Simulation summary

We ran r²SCAN on wurtzite ZnO co-doped with Na (16.7% of cation sites) and Y (16.7% of cation sites) (zero stress, single Zn$_{32}$Na$_{8}$Y$_{8}$O$_{48}$ SQS, homogeneous polarization switching via the nonpolar h-BN-like phase) (remark: the same calculation in r2SCAN+rVV10 missed its lab check; real films switch at far lower fields) and found that its intrinsic coercive field from the maximum slope of the switching path, forward is 9.5 MV/cm and its homogeneous-switching coercive field from the path's steepest slope, backward is 8.2 MV/cm.

When wurtzite GaN with Zn on 16.7% of the cation sites and Zr on 16.7% of the cation sites ((0001) film at 0% biaxial strain, one quasi-random Ga32Zn8Zr8N48 cell, uniform polarization reversal through the layered hexagonal structure) is calculated with LDA (remark: the same calculation in r2SCAN+rVV10 missed its lab check; real films switch at far lower fields), the intrinsic coercive field from the maximum slope of the switching path, forward is 30.7 MV/cm and the homogeneous-switching coercive field from the path's steepest slope, backward is 30.6 MV/cm.

When polar orthorhombic (Pca21) HfO2 with Al on 3.12% of the cation sites and P on 3.12% of the cation sites (stress-free, one quasi-random Hf30AlPO64 cell, uniform polarization reversal with oxygen crossing the cation planes, through Pbcm) is calculated with PBEsol (remark: the same calculation in r2SCAN+rVV10 missed its lab check; a more distorted form of the stress-free polar phase is lower; real films switch at far lower fields), the intrinsic coercive field from the maximum slope of the switching path, forward is 32.0 MV/cm and the homogeneous-switching coercive field from the path's steepest slope, backward is 33.6 MV/cm.

We ran r²SCAN on polar orthorhombic (Pca21) HfO2 with Nd on 6.25% of the cation sites and compensating vacancies on 1.56% of the O sites ((111) film at 0% biaxial strain, one quasi-random Hf30Nd2O63 cell, uniform polarization reversal with oxygen crossing the cation planes, through Pbcm) (remark: the same calculation in r2SCAN+rVV10 missed its lab check; real films switch at far lower fields) and found that its intrinsic coercive field from the maximum slope of the switching path, forward is 19.0 MV/cm and its homogeneous-switching coercive field from the path's steepest slope, backward is 18.5 MV/cm.

We ran r²SCAN on polar orthorhombic (Pca21) Hf0.5Zr0.5O2 with Mg on 6.25% of the cation sites and compensating vacancies on 3.12% of the O sites ((001) film at 0% biaxial strain, one quasi-random Hf15Zr15Mg2O62 cell, uniform polarization reversal with oxygen crossing the cation planes, through Pbcm) (remark: the same calculation in r2SCAN+rVV10 missed its lab check; real films switch at far lower fields) and found that its intrinsic coercive field from the maximum slope of the switching path, forward is 21.4 MV/cm and its homogeneous-switching coercive field from the path's steepest slope, backward is 14.8 MV/cm.

When wurtzite AlN co-doped with Ca (16.7% of cation sites) and Hf (16.7% of cation sites) (film orientation (0001), biaxial strain -2%, one Al$_{32}$Ca$_{8}$Hf$_{8}$N$_{48}$ SQS, switching path: uniform, via layered hexagonal) is calculated with r²SCAN (remark: the same calculation in r2SCAN+rVV10 missed its lab check; real films switch at far lower fields), the intrinsic coercive field from the maximum slope of the switching path, forward is 37.5 MV/cm and the homogeneous-switching coercive field from the path's steepest slope, backward is 37.7 MV/cm.

When polar orthorhombic (Pca21) Hf0.5Zr0.5O2 with Mg on 6.25% of the cation sites and Ta on 12.5% of the cation sites (stress-free, one quasi-random Hf13Zr13Ta4Mg2O64 cell, uniform polarization reversal with oxygen crossing the cation planes, through Pbcm) is calculated with r²SCAN (remark: the same calculation in r2SCAN+rVV10 missed its lab check; real films switch at far lower fields), the intrinsic coercive field from the maximum slope of the switching path, forward is 16.6 MV/cm and the homogeneous-switching coercive field from the path's steepest slope, backward is 18.3 MV/cm.

When polar orthorhombic (Pca21) HfO2 with Be on 3.12% of the cation sites and compensating vacancies on 1.56% of the O sites ((111) film at 0% biaxial strain, one quasi-random Hf31BeO63 cell, uniform polarization reversal with oxygen crossing the cation planes, through Pbcm) is calculated with r2SCAN+rVV10 (remark: this method missed its lab check; real films switch at far lower fields), the intrinsic coercive field from the maximum slope of the switching path, forward is 25.8 MV/cm and the homogeneous-switching coercive field from the path's steepest slope, backward is 18.1 MV/cm.